{"formula": "cubic RuCoIrTi", "sg": "F-43m", "xc": "DFT (r2SCAN)", "remark": "doubtful: the cell is unstable against strain in DFT", "elastic constant C11 [GPa]": 209.4, "elastic constant C12 [GPa]": 221.2, "elastic constant C44 [GPa]": 102.2}
{"formula": "tetragonal Ga₂MoTi₂", "sg": "P4/mbm", "xc": "PET-OMat-S (machine-learned potential)", "elastic constant C11 [GPa]": -296.6, "elastic constant C12 [GPa]": 670.5, "elastic constant C13 [GPa]": 90.65, "elastic constant C33 [GPa]": 207.8, "elastic constant C44 [GPa]": 94.84}
{"formula": "hexagonal barium selenide", "sg": "P6₃mc", "xc": "DFT-PBEsol", "remark": "doubtful: the cell is unstable against strain in DFT", "elastic constant C11 [GPa]": 32.82, "elastic constant C12 [GPa]": 49.53, "elastic constant C13 [GPa]": 4.54, "elastic constant C33 [GPa]": 43.44, "elastic constant C44 [GPa]": 7.98}
{"formula": "cubic Ir₂AlHf", "sg": "Fm-3m", "xc": "CHGNet 0.3.0 (machine-learned potential)", "remark": "doubtful: the cell is unstable against strain in DFT", "elastic constant C11 [GPa]": 197.3, "elastic constant C12 [GPa]": 198.3, "elastic constant C44 [GPa]": -62.12}
{"formula": "tetragonal CoV₆Si₇", "sg": "P4/mmm", "xc": "PET-OMat-S (machine-learned potential)", "remark": "doubtful: the cell is unstable against strain in DFT", "elastic constant C11 [GPa]": 265.9, "elastic constant C12 [GPa]": 93.39, "elastic constant C13 [GPa]": 153.7, "elastic constant C33 [GPa]": 259.4, "elastic constant C44 [GPa]": 65.15}
{"formula": "Cu4HF3", "sg": "Pm-3m", "xc": "DFT-PBEsol", "remark": "doubtful: the cell is unstable against strain in DFT", "elastic constant C11 [GPa]": 115.4, "elastic constant C12 [GPa]": 100.8, "elastic constant C44 [GPa]": -9.98}
{"formula": "AuTaF6", "sg": "P42/mcm", "xc": "DFT-PBEsol", "remark": "doubtful: the cell is unstable against strain in DFT", "elastic constant C11 [GPa]": 49.59, "elastic constant C12 [GPa]": 39.44, "elastic constant C13 [GPa]": 31.93, "elastic constant C33 [GPa]": 48.73, "elastic constant C44 [GPa]": -7.78}
{"formula": "trigonal Pb₂SrN₂", "sg": "P-3m1", "case": "in the unit cell of SrCa₂N₂", "xc": "PET-MAD-S 1.6 (machine-learned potential)", "elastic constant C11 [GPa]": 99.18, "elastic constant C12 [GPa]": 64.82, "elastic constant C13 [GPa]": 126.0, "elastic constant C33 [GPa]": 90.75, "elastic constant C44 [GPa]": 35.64}